Simulation summary

Formula & Symmetry & Method & Result \\
\hline
FeNi₃ & I4/mmm, No. 139 & r2SCAN + SOC & μ_orb of Fe (spins ∥ c) 0.053 Bohr magnetons; μ_orb of Fe (spins ∥ a) 0.056 Bohr magnetons \\
GaIrMnRh & F4̄3m, No. 216 & r2SCAN + SOC & μ_orb of Mn (spins ∥ [1 1̄ 1]) 0.042 Bohr magnetons; μ_orb of Mn (spins ∥ [110]) 0.045 Bohr magnetons \\